Calculated properties

r2SCAN with HSE06 band edges run on baddeleyite-type hafnia, tungsten interstitial defect, at the chemical-potential limit giving the lowest formation energy, Δμ(W) = 0 eV (elemental reference) (remark: a lower state may be missing; not checked against measurements) finished: formation energy with Fermi level at valence band top (charge -1) = 12.59 eV, formation energy with Fermi level at valence band top (charge -2) = 17.60 eV
r2SCAN with HSE06 band edges run on ordered In0.5Al0.5P in P-4m2, No. 115, sulfur atom occupying a phosphorus lattice site, dopant-favourable growth limit, (Δμ_S, Δμ_P) = (-1.44, -0.55) eV with respect to the elements (remark: not checked against measurements) finished: formation energy with Fermi level at valence band top (charge +1) = -0.72 eV, formation energy with Fermi level at valence band top (charge -1) = 3.59 eV, formation energy with Fermi level in mid gap = 0.41 eV
r2SCAN with HSE06 band edges + a polaron self-interaction correction run on ordered Ga0.25Al0.75P in P-43m, No. 215, hafnium atom occupying a gallium lattice site, ordered alloy, under the most favorable growth conditions for the defect, Δμ_Hf = -1.82 eV and Δμ_Ga = 0 eV relative to the elemental phases (remark: not checked against measurements) finished: formation energy with Fermi level at valence band top (charge 0) = 2.75 eV
r2SCAN with HSE06 band edges run on GaAl7N8 in Cm, Se on N's site, an ordered alloy, on the 4b site with 3 Al + 1 Ga neighbours at a mean 1.90 Å, in the growth that favours it most, with chemical potentials relative to the elements of -1.11 eV for Se and -1.03 eV for N (remark: not converged with the cell's size; not checked against measurements) finished: formation energy with Fermi level at valence band top (charge -1) = 11.32 eV
r2SCAN+rVV10 with HSE06 band edges run on 2H-molybdenum diselenide, rhodium atom occupying a molybdenum lattice site, dopant-favourable growth limit, (Δμ_Rh, Δμ_Mo) = (-0.5, -1.19) eV with respect to the elements (remark: not checked against measurements) finished: formation energy with Fermi level at valence band top (charge +1) = 1.81 eV, formation energy with Fermi level at valence band top (charge 0) = 2.32 eV, formation energy with Fermi level at valence band top (charge -1) = 3.32 eV, formation energy with Fermi level in mid gap = 2.32 eV
r2SCAN+rVV10 with HSE06 band edges run on clausthalite (lead selenide), iron atom occupying a lead lattice site, dopant-favourable growth limit, (Δμ_Fe, Δμ_Pb) = (0, -0.55) eV with respect to the elements (remark: not checked against measurements) finished: formation energy with Fermi level at valence band top (charge +1) = 0.85 eV, formation energy with Fermi level at valence band top (charge 0) = 1.04 eV, formation energy with Fermi level in mid gap = 1.04 eV
r2SCAN+rVV10 with HSE06 band edges run on hexagonal cadmium selenide, lithium interstitial defect, at the chemical-potential limit giving the lowest formation energy, Δμ(Li) = -1.41 eV (elemental reference) (remark: a lower state may be missing; not checked against measurements) finished: formation energy with Fermi level at valence band top (charge +1) = -0.93 eV, formation energy with Fermi level in mid gap = -0.14 eV
r2SCAN+rVV10 with HSE06 band edges run on Al4Sb3As in P-43m, Co on Al's site, an ordered alloy, in the growth that favours it most, with chemical potentials relative to the elements of -0.6 eV for Co and -0.47 eV for Al (remark: not checked against measurements) finished: formation energy with Fermi level at valence band top (charge +1) = 2.35 eV, formation energy with Fermi level at valence band top (charge -1) = 2.62 eV, formation energy with Fermi level at valence band top (charge -2) = 4.20 eV, formation energy with Fermi level in mid gap = 1.91 eV
r2SCAN with HSE06 band edges run on wurtzite beryllium oxide, niobium atom occupying a beryllium lattice site, dopant-favourable growth limit, (Δμ_Nb, Δμ_Be) = (0, -1.51) eV with respect to the elements (remark: not converged with the cell's size; not checked against measurements) finished: formation energy with Fermi level at valence band top (charge +1) = 0.78 eV, formation energy with Fermi level at valence band top (charge 0) = 7.29 eV, formation energy with Fermi level at valence band top (charge -1) = 14.84 eV, formation energy with Fermi level at valence band top (charge -2) = 23.30 eV, formation energy with Fermi level in mid gap = 5.56 eV
r2SCAN with HSE06 band edges run on hexagonal germania, platinum atom occupying a germanium lattice site, dopant-favourable growth limit, (Δμ_Pt, Δμ_Ge) = (0, -3.08) eV with respect to the elements (remark: not converged with the cell's size; the defect may not keep this charge in a larger cell; an unsure finite-size correction; not checked against measurements) finished: formation energy with Fermi level at valence band top (charge +4) = 0.43 eV
r2SCAN with HSE06 band edges run on ordered Mg0.25Zn0.75Se in P-43m, No. 215, boron atom occupying a magnesium lattice site, ordered alloy, under the most favorable growth conditions for the defect, Δμ_B = -0.17 eV and Δμ_Mg = -2.64 eV relative to the elemental phases (remark: not checked against measurements) finished: formation energy with Fermi level at valence band top (charge +1) = -0.16 eV, formation energy with Fermi level at valence band top (charge -1) = 5.16 eV, formation energy with Fermi level in mid gap = 1.16 eV
r2SCAN with HSE06 band edges run on zinc-blende cadmium sulphide, gold interstitial defect, at the chemical-potential limit giving the lowest formation energy, Δμ(Au) = 0 eV (elemental reference) (remark: a lower state may be missing; the defect may not keep this charge in a larger cell; not checked against measurements) finished: formation energy with Fermi level at valence band top (charge +2) = 0.69 eV